DFT results

crystal & symmetry & case & method & remark & result \\
\hline
lithium indium oxide & P4/nmm, tetragonal & Mg atom occupying a Li lattice site (MgLi), doped with 12.5% magnesium, biaxially strained by +1.5% in the ordered crystal's own (001) plane & PBE+D3(BJ) & - & lattice constant a 3.374 Å; lattice constant c 8.381 Å; mean distance from the doped site to its 4 nearest neighbours 1.925 Å; change in volume per atom 1.167 % \\
InAlAsSb & R3m & Pb substituting for In, 1 in 7 & PBE & - & lattice constant a 4.415 Å; lattice constant c 21.56 Å; mean distance from the doped site to its 4 nearest neighbours 2.871 Å; change in volume per atom 1.397 % \\
PaYO$_{4}$ & I4$_{1}$/amd, tetragonal & neutral Li interstitial (Li$_\text{i}$), pure-element reservoirs, 24-atom supercell & r²SCAN+rVV10 & doubtful: it includes the strain energy of another functional's geometry & formation energy 1.26 eV \\
Cu3Au-type Ir$_{3}$Zr & - & (111) face, thickness t = 13.8 Å & rev-vdW-DF2 & - & computed band gap 0.00 eV \\
GaAuMg$_{2}$Li$_{4}$ & R3m, rhombohedral & (11-20) face, thickness t = 11.5 Å & PBE & - & work function 3.75 eV \\
InScN$_{2}$ & C2/m, monoclinic & (100) face, thickness t = 4.8 Å & PBEsol & - & work function 3.49 eV \\
lithium antimonide & Fm-3m, cubic & neutral vacant Li site (VLi) (next to 8 Li), 32 atoms/cell & PBE0 & - & computed gap between filled and empty levels 0.000 eV \\
CuPt-ordered InGaP2 & R3m & neutral P-on-In antisite, 28-atom cell, from the pure elements & LAK & doubtful: it includes the strain energy of another functional's geometry & formation energy 2.18 eV \\
chalcopyrite cadmium silicon arsenide & I-42d, tetragonal & (110) face, thickness t = 8.5 Å & r2SCAN & - & ionization potential 5.33 eV \\
AlGa$_{4}$Sb$_{5}$ & Imm2, orthorhombic & - & PBE & - & bulk modulus 45 GPa \\
HfTi$_{2}$CN$_{2}$ & P-3m1, trigonal & Mo atom occupying a Ti lattice site (MoTi), 1 out of 8 & PBEsol & - & substitution energy 2.14 eV \\
B1 hafnium monocarbide & - & - & PET-OMat-S (machine-learned potential) & - & volume 12.5 Å³/atom \\
MoSnS$_{4}$ & Pmmn, orthorhombic & two-dimensional crystal, 1 layer thick & LDA & - & work function 6.10 eV \\
2H-silicon carbide & P6$_{3}$mc, hexagonal & (10-10) face, 13.3-Å-thick slab passivated with hydrogen & PBEsol & - & electron affinity 2.48 eV \\
MoTaTeSe$_{3}$ & - & two-dimensional crystal & r2SCAN & doubtful & work function 5.53 eV \\
6H-zinc(II) selenide & - & Li atom occupying a Zn lattice site (LiZn) (site 1 of 3), 1 out of 18 & PBEsol & doubtful & substitution energy 0.21 eV \\